Calculated properties

With rev-vdW-DF2, we obtain for Ti/C54-TiSi$_{2}$(111) adlayer system with atomic Ti on the Si termination (1.36 nm² cell) (remark: not checked against measurements; the surface itself rearranges; at best metastable in rev-vdW-DF2; lies above a mixture of thinner and denser layers in rev-vdW-DF2; may be far too high, as forms that rebuild the surface were set aside) a mean formation energy per adsorbate (8.8 per nm², against Ti(s)) of -0.03 eV.

Calculations on SiH/Ir(211) (1.09 nm² cell) with rev-vdW-DF2 (remark: at best metastable in rev-vdW-DF2; a forced packing, past saturation) yield a mean formation energy per adsorbate (16.4 per nm², against SiH4(g) and H2(g)) of -1.10 eV.

Calculations on Si-terminated hexagonal MoSi$_{2}$(10$\bar{1}$1) with an adsorbed layer of NH (1.07 nm² cell) with RPBE//rev-vdW-DF2 (remark: not checked against measurements; the surface itself rearranges) yield a mean formation energy per adsorbate (13.1 per nm², against NH3(g) and H2(g)) of 0.06 eV and a mean formation energy per adsorbate (15.9 per nm², against NH3(g) and H2(g)) of 0.15 eV.

Calculations on an adlayer of Me-amd on Ru(10-11) (0.93 nm² cell, Me-amd: N,N'-dimethylacetamidinate) with rev-vdW-DF2 (remark: not checked against measurements) yield a mean formation energy per adsorbate (1.1 per nm², against CH4(g), NH3(g) and H2(g)) of 2.00 eV, a mean formation energy per adsorbate (2.2 per nm², against CH4(g), NH3(g) and H2(g)) of 2.16 eV and a mean formation energy per adsorbate (3.2 per nm², against CH4(g), NH3(g) and H2(g)) of 2.57 eV.

With rev-vdW-DF2, we obtain for a layer of Br* adatoms on Si-terminated TiSi(210) (axis convention b < c < a) (0.97 nm² cell) (remark: not checked against measurements) a mean formation energy per adsorbate (1.0 per nm², against Br2(g)) of -2.00 eV, a mean formation energy per adsorbate (2.1 per nm², against Br2(g)) of -2.00 eV, a mean formation energy per adsorbate (4.1 per nm², against Br2(g)) of -1.96 eV, a mean formation energy per adsorbate (6.2 per nm², against Br2(g)) of -1.88 eV, a mean formation energy per adsorbate (7.2 per nm², against Br2(g)) of -1.82 eV and a mean formation energy per adsorbate (8.2 per nm², against Br2(g)) of -1.68 eV.

Calculations on an adlayer of MoCp on Si-terminated Mo3Si(110) (1.35 nm² cell) with RPBE//rev-vdW-DF2 (remark: not checked against measurements; at best metastable in rev-vdW-DF2; lies above a mixture of thinner and denser layers in rev-vdW-DF2) yield a mean formation energy per adsorbate (3.7 per nm², against Mo(s), CH4(g) and H2(g)) of 6.61 eV.

Calculations on Br/Mo(111) adlayer system with atomic Br (1.2 nm² cell) with optB88-vdW//rev-vdW-DF2 (remark: the surface itself rearranges; at best metastable in rev-vdW-DF2) yield a mean formation energy per adsorbate (11.6 per nm², against Br2(g)) of -1.86 eV.

Calculations on a C5H5 overlayer on Al-terminated Al$_{3}$Ti(110) (1.87 nm² cell) with rev-vdW-DF2 (remark: not checked against measurements; lies above a mixture of thinner and denser layers in rev-vdW-DF2) yield a mean formation energy per adsorbate (4.8 per nm², against CH4(g) and H2(g)) of 5.78 eV.

Calculations on SiF/Rh(211) (1.07 nm² cell) with r2SCAN+rVV10//rev-vdW-DF2 (remark: the slab's lower magnetic state isn't used) yield a mean formation energy per adsorbate (0.9 per nm², against HF(g), SiH4(g) and H2(g)) of -4.23 eV, a mean formation energy per adsorbate (3.7 per nm², against HF(g), SiH4(g) and H2(g)) of -4.08 eV, a mean formation energy per adsorbate (5.6 per nm², against HF(g), SiH4(g) and H2(g)) of -3.82 eV, a mean formation energy per adsorbate (7.5 per nm², against HF(g), SiH4(g) and H2(g)) of -3.65 eV, a mean formation energy per adsorbate (9.4 per nm², against HF(g), SiH4(g) and H2(g)) of -3.54 eV and a mean formation energy per adsorbate (11.2 per nm², against HF(g), SiH4(g) and H2(g)) of -3.36 eV.

Calculations on the (110) facet of Mo$_{5}$Si$_{3}$, Si-terminated, with adsorbed Si atoms (1.01 nm² cell) with rev-vdW-DF2 (remark: not checked against measurements) yield a mean formation energy per adsorbate (17.9 per nm², against SiH4(g) and H2(g)) of -0.10 eV.

With RPBE//rev-vdW-DF2, we obtain for an adsorption layer of OH on the (10$\bar{1}$1) facet of epsilon-phase TaN with nitrogen termination (1.12 nm² cell) (remark: not checked against measurements; at best metastable in rev-vdW-DF2) a mean formation energy per adsorbate (11.6 per nm², against H2O(g) and H2(g)) of -0.87 eV and a mean formation energy per adsorbate (12.5 per nm², against H2O(g) and H2(g)) of -0.70 eV.

Calculations on an adlayer of acac on Si-terminated CoSi2(111) (1.49 nm² cell, acac: acetylacetonate) with r2SCAN+rVV10//rev-vdW-DF2 (remark: not checked against measurements; the surface itself rearranges; a forced packing, past saturation) yield a mean formation energy per adsorbate (6.1 per nm², against CH4(g), H2O(g) and H2(g)) of 6.44 eV.

Calculations on Hf/N-terminated HfN(100) bearing a Cp adlayer (1.54 nm² cell) with rev-vdW-DF2 (remark: not checked against measurements) yield a mean formation energy per adsorbate (0.6 per nm², against CH4(g) and H2(g)) of 3.98 eV, a mean formation energy per adsorbate (1.3 per nm², against CH4(g) and H2(g)) of 3.96 eV, a mean formation energy per adsorbate (1.9 per nm², against CH4(g) and H2(g)) of 3.94 eV and a mean formation energy per adsorbate (2.6 per nm², against CH4(g) and H2(g)) of 3.96 eV.

Calculations on adsorbed layer of N atoms on Ni/Si-terminated NiSi(111) (1.16 nm² cell) with optB88-vdW//rev-vdW-DF2 (remark: not checked against measurements; the surface itself rearranges; lies above a mixture of thinner and denser layers in rev-vdW-DF2) yield a mean formation energy per adsorbate (8.6 per nm², against N2(g)) of -0.68 eV and a mean formation energy per adsorbate (12.1 per nm², against N2(g)) of -0.59 eV.

Calculations on an adlayer of ScCp on Sc/Si-terminated ScSi(010) (axes c < a < b) (1.16 nm² cell) with RPBE//rev-vdW-DF2 (remark: not checked against measurements; lies above a mixture of thinner and denser layers in rev-vdW-DF2) yield a mean formation energy per adsorbate (1.7 per nm², against Sc(s), CH4(g) and H2(g)) of 5.42 eV and a mean formation energy per adsorbate (2.6 per nm², against Sc(s), CH4(g) and H2(g)) of 5.41 eV.

Calculations on adsorbed layer of Cl atoms on Al-terminated Al$_{3}$Ta(110) (1.4 nm² cell) with RPBE//rev-vdW-DF2 (remark: not checked against measurements; lies above a mixture of thinner and denser layers in rev-vdW-DF2) yield a mean formation energy per adsorbate (5.7 per nm², against Cl2(g)) of -1.97 eV.